When Al1 Au1 (P-31m) is calculated with HSE06, the electronic density of states near the Fermi level (within about 0.4 eV) is 0.166 states/eV per atom.
We ran r2SCAN on the As1 Br6 Fr2 Na1(110) surface (Fm-3m) (11.7 Å thick film) and found that its electron affinity (EA) is 3.64 eV.
We ran rVV10 on a two-dimensional (2D) nanosheet of orange HgI$_2$ (I4$_1$/amd) (2 ML) and found that its harmonic mean of the directional hole effective masses is 0.784 mₑ.
We ran PBEsol+DMFT on BaY2NiO5 (Immm) (remark: not the ground state) and found that its largest lasting magnetic moment of any d shell in the paramagnetic regime is 1.842 μB and its highest instantaneous on-site magnetic moment of the d electrons is 1.892 μB.
We ran PBEsol on neutral antisite zinc on the silicon sublattice (Zn$_{Si}$) (site 2 of 3) in Ru6 Si5 Zn1 (C2/m) (periodic cell with 24 atoms) and found that its electronic density of states near the Fermi level (within about 0.4 eV) is 0.478 states/eV per atom.
We ran TM on a two-dimensional (2D) nanosheet of Ga1 In1 S1 Te1 (R3m) (3 ML) and found that its calculated lowest direct band-gap energy E$_{dir}$ is 0.695 eV.
When C5 Hf1 Ti4 (I4/m) is calculated with r2SCAN, the electronic density of states near the Fermi level (within about 0.4 eV) is 0.137 states/eV per atom.
When the C2 N3 Ti8(110) surface (C2/m) (15.3 Å thick film) is calculated with PBEsol, the surface energy is 2.67 J/m2.
When the Ir1 Ni2 Rh1(100) surface (I-4m2) (3.6 Å thick film) is calculated with LDA, the electronic density of states near the Fermi level (within about 0.2 eV) is 2.117 states/eV per atom.
When a two-dimensional (2D) nanosheet of Pt3 S2 Se3 Te1 (Cm) (2 ML) is calculated with BEEF-vdW, the calculated band gap is 0.57 eV.
We ran r2SCAN+SOC on the Ge1 Pt2 Sr1 Zn1(100) surface (I-4m2) (10.8 Å thick film) and found that its WF is 3.86 eV.
When Ti4 Zn1 (Fmmm) is calculated with r2SCAN, the electronic density of states near the Fermi level (within about 0.4 eV) is 1.148 states/eV per atom.
When a neutral Cu-on-Al antisite in Cu7Al (Fm-3m) (32-atom cell) is calculated with HISS, the electronic density of states near the Fermi level (within about 0.4 eV) is 0.213 states/eV per atom.
We ran r2SCAN+SOC on neutral antisite silver on the tin sublattice (Ag$_{Sn}$) in Ag2 Bi1 Sn1 Te4 (P2/m) (periodic cell with 32 atoms) and found that its electronic density of states near the Fermi level (within about 0.4 eV) is 0.367 states/eV per atom.
When W substituting for Cr in Cu4CrSe4 (I-42m) (1 in 4) is calculated with PBEsol, the substitution energy E$_{sub}$ is 1.05 eV.
We ran PBEsol on Li2 Ra1 S4 Si1 (I-42m) (remark: without LO-TO splitting) and found that its highest optical phonon frequency at Γ is 499 cm-1.
We ran PBEsol on Hg2 Mg2 S3 Se1 (Pm) and found that its polycrystalline shear modulus in the Voigt-Reuss-Hill approximation is 16.14 GPa, its Young's modulus E in the Hill approximation is 44.12 GPa, its highest Γ-point phonon frequency of the simulation cell is 344.6 cm-1, its mixing energy relative to MgHgSe$_2$ and MgHgS$_2$ in the Pmn21 structure is 14.80 meV atom⁻¹, its Poisson's ratio ν$_H$ in the Hill approximation is 0.367 and its longitudinal acoustic velocity (polycrystalline average) is 3.833 km/s.
When Zr substituting for Sc (4-fold site) in CaMgSc4O8 (R3m) (1 in 16) is calculated with MS1 (remark: doubtful: it includes the strain energy of another functional's geometry), the substitution energy E$_{sub}$ is 1.98 eV.
We ran r2SCAN on Cd3 S2 Te2 Zn1 (P3m1) and found that its average electron effective mass is 0.13 mₑ.
In the lab, CoSb2 (P21/c) shows a formation enthalpy of -54 kJ/mol (298 K). We ran PET-OMat-S (machine-learned potential) on monoclinic CoSb2 (P21/c) and found that its E$_{form}$ is -0.16 eV per atom.
When the Gd1 Pd2 Si1(100) surface (Pnma) (11.0 Å thick film) is calculated with PBEsol, the net magnetization is 1.79 μ_B/atom.
We ran TASK on the Al3 As3 In2 P2(100) surface (Imm2) (4.1 Å thick film) and found that its electron affinity (EA) is 2.96 eV.
As measured, undoped Cd1 S1 (phase not stated) has a band gap of 2.3 eV (Pt-loaded photocatalyst). When selenium at the sulfur position (Se$_{S}$) (site 4 of 6) in Cd1 S1 (Cm) (sublattice concentration 1/24) is calculated with HSE06, the calculated largest energy gap near the Fermi level is 2.106 eV and the calculated HOMO-LUMO energy gap ΔE$_{HL}$ is 2.106 eV.
When La substituting for Hf (6-fold site) in Ca4Hf4O11 (Pm) (1 in 8) is calculated with PBEsol (remark: doubtful: two programs disagree under PBEsol), the substitution energy E$_{sub}$ is 0.91 eV.